First-principles data

Calculations on the band of the bend of CH bonded to two C and Mg (mixed with the C-C stretch of CH bonded to two C and Mg; the highest in wavenumber of 4 such; 2 modes per cell) at the reacting site after the step O-SiMe3* + MgCp2 → O-Mg(C5H5)* + Si(C5H5)Me3 (earlier: SiMe3(NMe2) binds at O-H and loses NMe2 as HNMe2) on α-cristobalite SiO2(101) with a single-silanol density of 4.9 nm⁻² (cell covering 1.6 square nanometres) with r²SCAN+rVV10 (remark: such values missed their lab check in r2SCAN+rVV10; the product may have lower forms) yield an ω_harm (lowest mode of the band) of 1069 1/cm and a harmonic frequency ω of the band's highest-frequency mode of 1075 1/cm.